DFT results

Within SevenNet-0 (machine-learned potential), a neutral F vacancy in CsPbF3 in R3c (30-atom cell, from the pure elements) (remark: doubtful) is found to have a formation enthalpy of 4.0 eV.
Within GGA-PBEsol, trigonal Ni2AgCuAl6 in P3m1, trigonal is found to have a N(E) within ~0.2 eV of EF of 0.199 states/eV per atom, an isotropic shear modulus μ (Hill approximation) of 75.86 GPa, a polycrystalline Young's modulus (Hill) of 189.1 GPa, an elastic constant C11 of 215.4 GPa, an elastic constant C12 of 84.81 GPa and an elastic constant C13 of 63.74 GPa.
Te substituting for Sb (site 2 of 4) in CdGa4Sb4Se in Cm (1 in 12) was studied in GAM (remark: doubtful), where its substitution energy E_sub equals 0.1 eV.
monoclinic TaSiC2 (010) in Cm, monoclinic (6.5 Å thin film) was studied in r²SCAN, where its avg. NN distance rNN equals 1.878 Å, its z_max − z_min of the slab's atomic positions equals 5.099 Å and its minimum atomic pair distance r_min equals 1.778 Å.
Au_Ga (site 1 of 3) in rhombohedral Ga7Te10 in R32, rhombohedral (1-in-14 replacement) was studied in LDA, where its calculated largest gap near EF equals 0.633 eV and its calculated occupied-unoccupied gap equals 0.000 eV.
A neutral S-on-Se antisite (site 4 of 4) in W3VS4Se4 in Cm (24-atom cell, from the pure elements) was studied in rev-vdW-DF2 (remark: doubtful: it includes the strain energy of another functional's geometry), where its formation enthalpy equals -0.7 eV.
Within GGA-PBEsol, O_F in ordered ReO3-type FeZrF6 (doped with 16.7% oxygen) is found to have a N(E) within ~0.4 eV of EF of 0.089 states/eV per atom, a spin polarization near the Fermi level of -32.21 %, a total magnetization of the cell of 5 μ_B and a highest spin magnetic moment among all atomic sites of 3.830 μ_B.
Within GGA-PBEsol, monoclinic Sn5BiSe6 (010) in C2/m, monoclinic (18.6 Å thin film) is found to have a γ_surf of 0.4 J/m^2.